Calculated properties

At the r2SCAN+rVV10 level, the reaction SiH3Cl(g) → SiH2Cl* + H* (dissociative adsorption) at the two atoms of the upper terrace's last dimer (bare Si and bare Si) on otherwise H-terminated Si(001)-(2×1) with rebonded SB steps (4.73 nm² slab cell) shows a d(Si–Si) at the TS (bond formed) of 3.03 angstrom, a TS distance between the H and Si atoms that become bonded of 1.68 angstrom, a d(Si–H) at the TS (bond cleaved) of 1.61 angstrom and a lower bound on the size of the imaginary frequency along the reaction coordinate at the TS of 137 1/cm.
According to r2SCAN+rVV10, the reaction SiCl4(g) → SiCl3* + Cl* (dissociative adsorption) at the two atoms of one dimer (bare Si and bare Si) on otherwise H-passivated 3C-SiC(001)-2×1 (1.52 nm² slab cell) has a d(Si–Si) at the TS (bond formed) of 3.46 angstrom, a TS distance between the Cl and Si atoms that become bonded of 2.33 angstrom, a d(Si–Cl) at the TS (bond cleaved) of 2.19 angstrom and a lower bound on the size of the imaginary frequency along the reaction coordinate at the TS of 107 1/cm.